DFT results

[LDA] Mg2EuAs2 (space group P-3m1), biaxially strained by -0.5% in the (0001) plane: magnetic moment per atom = 1.39 μB per atom